Computed values

crystal  space group  system  theory  remark  substitution energy [eV]
2H-tantalum diselenide  P6$_3$/mmc, #194  point defect O$_{Se}$, 1-in-16 replacement  SevenNet-l3i5 (machine-learned potential)  doubtful: it includes the strain energy of another functional's geometry  -2.2